Simulation summary

substitutional tungsten (W_In) near the interface in an amorphous HfO$_2$-on-In$_3$GaZn$_2$O$_8$ stack, both layers amorphous, 6.6 Å into the amorphous In3GaZn2O8 from interface 1 by HSE06 hybrid DFT (remark: one site in one model; shallow levels aren't counted) -> stable charge across the gap of amorphous In3GaZn2O8 3 e
an O vacancy with added H and F near the interface of amorphous Al2O3 on amorphous In3GaZn2O8, 0.4 Å into the amorphous Al2O3 from interface 1 by r2SCAN meta-GGA (remark: one site in one model; shallow levels aren't counted) -> stable charge across the gap of amorphous In3GaZn2O8 2 e